r²SCAN gives NiFeSb4 [P2/m] a density of states at the Fermi level with spin-orbit coupling of 0.23 per eV per atom. r²SCAN predicts that Pd8PtGe2 [C2/m] has a density of states at the Fermi level with spin-orbit coupling of 0.52 per eV per atom. r²SCAN gives InNb5Ta4 [P4/mmm] a density of states at the Fermi level with spin-orbit coupling of 0.99 per eV per atom. r²SCAN predicts that Fe2Hf6N [P2_1/c] has a density of states at the Fermi level with spin-orbit coupling of 0.65 per eV per atom and a cohesive energy including spin-orbit coupling of 6.02 eV atom⁻¹. r2SCAN+rVV10 gives VCoTe4 [P2/m] a density of states at the Fermi level with spin-orbit coupling of 0.64 per eV per atom. r²SCAN gives AuCa3Si3 [C2/m] a density of states at the Fermi level with spin-orbit coupling of 0.22 per eV per atom. r²SCAN predicts that Au4Pd7Mg [P-1] has a density of states at the Fermi level with spin-orbit coupling of 0.49 per eV per atom. r²SCAN predicts that RuHfSi [Ima2] has a density of states at the Fermi level with spin-orbit coupling of 0.32 per eV per atom and a cohesive energy including spin-orbit coupling of 6.59 eV atom⁻¹. r²SCAN gives ScTi3Sn2N2 [P3m1] a density of states at the Fermi level with spin-orbit coupling of 0.57 per eV per atom. r²SCAN predicts that VW4Ir5 [P4/mmm] has a density of states at the Fermi level with spin-orbit coupling of 0.51 per eV per atom and a cohesive energy including spin-orbit coupling of 7.04 eV atom⁻¹. r²SCAN predicts that GaCuIrTi [F-43m] has a density of states at the Fermi level with spin-orbit coupling of 0.82 per eV per atom. r²SCAN gives SnZr4N2S [P-6m2] a density of states at the Fermi level with spin-orbit coupling of 0.51 per eV per atom. r²SCAN gives Pd5AuIn3 [P63/mcm] a density of states at the Fermi level with spin-orbit coupling of 0.34 per eV per atom. r²SCAN predicts that Pt5In3 [Cmmm] has a density of states at the Fermi level with spin-orbit coupling of 0.33 per eV per atom. r²SCAN predicts that AlIr3Sc4 [P4/mmm] has a density of states at the Fermi level with spin-orbit coupling of 0.31 per eV per atom and a cohesive energy including spin-orbit coupling of 5.79 eV atom⁻¹. r²SCAN predicts that SnV8 [I4/mmm] has a density of states at the Fermi level with spin-orbit coupling of 1.00 per eV per atom.